First-principles data

crystal; space group; system; theory; result
TaNbCo4; F-43m; -; DFT-PBEsol; "lattice parameter a 6.638 angstrom; mass density 11.57 g/cm3; mean distance to the closest neighbouring atom 2.479 angstrom"
3R-MoSSe; -; -; PBE+D3(BJ); "lattice parameter a 3.217 angstrom; lattice parameter c 18.46 angstrom; mass density 6.232 g/cm3; mean distance to the closest neighbouring atom 2.444 angstrom; distance from molybdenum to the closest atom in its first coordination shell 2.404 angstrom; longest Mo–neighbour distance in the first coordination sphere 2.524 angstrom"
Co9Ni3Zn2P7; #174; -; DFT-PBE; "lattice parameter a 9.125 angstrom; lattice parameter c 3.345 angstrom"
W2MoN3; Amm2; -3% biaxial strain in the (010) plane; DFT-PBE; "lattice parameter a 2.801 angstrom; unit-cell edge length b 2.940 angstrom; lattice parameter c 14.49 angstrom; mass density 14.07 g/cm3; mean distance to the closest neighbouring atom 2.147 angstrom; distance from nitrogen to the closest atom in its first coordination shell 2.121 angstrom"